First-principles data

| Compound | System | Functional | Remark | Thermochemical threshold energy at 0 K [eV] |
|---|---|---|---|---|
| gas-phase ion-pair formation e⁻ + Hf(NMe2)2(OiPr) → Hf(NMe2)(OiPr)⁺ + NMe2⁻ + e⁻ | - | PBE0-D3(BJ)//ωB97X-D3(BJ) | not checked against measurements | 8.99 |
| the gas-phase dissociative electron attachment e⁻ + Mg(NMe2)(OH) → Mg(NMe2)⁻ + OH | - | PBE0-D3(BJ)//ωB97X-D3(BJ) | not checked against measurements | 3.27 |
| gas-phase dissociative electron attachment e⁻ + Li(dmae) → Li + dmae⁻ | dmae: 2-dimethylaminoethoxo | CCSD(T)//ωB97X-D3(BJ) | not checked against measurements | 2.55 |
| gas-phase dissociative electron attachment e⁻ + ScCp3 → ScCp2 + Cp⁻ | - | B2GP-PLYP-D3(BJ)//ωB97X-D3(BJ) | not checked against measurements | 1.45 |
| gas-phase dissociative electron attachment e⁻ + Au(CNMe) → Au⁻ + CNMe | CNMe: methyl isocyanide | r2SCAN-D4//ωB97X-D3(BJ) | not checked against measurements | -0.91 |
| the gas-phase dissociative electron attachment e⁻ + ZrCl3(NC4H8) → ZrCl2(NC4H8) + Cl⁻ | ligand: pyrrolidino | ωB97M-V//ωB97X-D3(BJ) | not checked against measurements | 1.43 |
| gas-phase dissociative ionization e⁻ + IrCp(CO)(SMe2) → IrCp(SMe2) + CO⁺ + 2 e⁻ | - | r2SCAN-D4//ωB97X-D3(BJ) | not checked against measurements; a ground state's spin is unsure | 17.02 |
| the gas-phase dissociative electron attachment e⁻ + TaCl2(NMe2) → TaCl(NMe2) + Cl⁻ | - | r2SCAN-D4//ωB97X-D3(BJ) | not checked against measurements; a ground state's spin is unsure | 1.35 |
| the gas-phase dissociative ionization e⁻ + HiPr-amd → (CH3)2CHNHC(CH3)NC(CH3)2⁺ + H + 2 e⁻ | parent molecule: N,N'-diisopropylacetamidine | PBE0-D3(BJ)//ωB97X-D3(BJ) | - | 8.32 |
| gas-phase dissociative ionization e⁻ + FeCpH(CO) → FeCp(CO) + H⁺ + 2 e⁻ | - | ωB97M-V//ωB97X-D3(BJ) | not checked against measurements | 15.74 |
| Cl atom elimination from HCOCl upon gas-phase electron capture to leave the HCO⁻ anion | - | CCSD(T)//ωB97X-D3(BJ) | not checked against measurements | 3.17 |
| gas-phase dissociative electron attachment e⁻ + ReO3(OMe) → ReO3 + OCH3⁻ | - | B2GP-PLYP-D3(BJ)//ωB97X-D3(BJ) | not checked against measurements | 2.89 |
| gas-phase dissociative ionization e⁻ + Ta(NEtMe)3 → Ta(NEtMe)2 + NEtMe⁺ (rearranged) + 2 e⁻ | - | B2GP-PLYP-D3(BJ)//ωB97X-D3(BJ) | not checked against measurements | 8.95 |
| electron-induced loss of a singly charged fluorine cation from gas-phase CF2Br2 leaving neutral CFBr2 and 2 free electrons | - | B2GP-PLYP-D3(BJ)//ωB97X-D3(BJ) | this method's mean absolute error is over its lab check's limit | 22.10 |
| O atom elimination from PtOBr2 upon gas-phase electron capture to leave the PtBr2⁻ anion | - | B2GP-PLYP-D3(BJ)//ωB97X-D3(BJ) | not checked against measurements; a ground state's spin is unsure | -0.93 |
| electron-induced heterolytic cleavage MoSCl → MoS⁺ + Cl⁻ in the gas phase | - | r2SCAN-D4//ωB97X-D3(BJ) | not checked against measurements | 8.36 |
| gas-phase dissociative electron attachment e⁻ + Se(SiMe3)F → SeF⁻ + SiMe3 | - | CCSD(T)//ωB97X-D3(BJ) | not checked against measurements | 1.11 |
| gas-phase ion-pair formation e⁻ + GeMe2(tBu) → GeMe(tBu)⁺ + CH3⁻ + e⁻ | - | ωB97M-V//ωB97X-D3(BJ) | not checked against measurements | 9.43 |
| the gas-phase ion-pair formation e⁻ + AlCl3(CO) → AlCl2(CO)⁺ + Cl⁻ + e⁻ | - | ωB97M-V//ωB97X-D3(BJ) | not checked against measurements | 8.51 |
| gas-phase dissociative electron attachment e⁻ + MoCp(allyl)(CO)2 → Mo(allyl)(CO)2 + Cp⁻ | - | ωB97M-V//ωB97X-D3(BJ) | not checked against measurements; a ground state's spin is unsure | 3.08 |
| gas-phase dissociative ionization e⁻ + AsH2Me → AsH2 + CH3⁺ + 2 e⁻ | - | ωB97M-V//ωB97X-D3(BJ) | not checked against measurements | 12.38 |
| gas-phase DI channel e⁻ + TaOCl3 → 2e⁻ + TaCl3⁺ + O | - | PBE0-D3(BJ)//ωB97X-D3(BJ) | not checked against measurements | 15.51 |
| gas-phase ion-pair formation e⁻ + InH3(py) → InH3⁻ + pyridine⁺ + e⁻ | py: pyridine | PBE0-D3(BJ)//ωB97X-D3(BJ) | not checked against measurements | 9.17 |
| gas-phase dissociative ionization e⁻ + Mo(NtBu)2Cl2 → Mo(NtBu)Cl2⁺ + NtBu + 2 e⁻ | - | ωB97M-V//ωB97X-D3(BJ) | not checked against measurements; the double hybrid and the other functionals disagree | 12.16 |